Computed values

r2SCAN+rVV10 predicts that a free-standing α-PbO2-type (Pbcn) GeO2(001) slab with 6 cation layers (indexing cell 4.3 × 5.3 × 4.8 Å, surface cell 2×1, H2O coverage per face: 2 per 46 Å²) (remark: not checked against measurements) has a surface stress along the 8.61 Å cell edge (tensile positive) of 0.70 N/m, a surface stress τ transverse to the 8.61 Å unit-cell edge (τ > 0 tensile) of 1.59 N/m and an absolute in-plane shear surface stress parallel to the 8.61 Å cell edge of 0.00 N/m.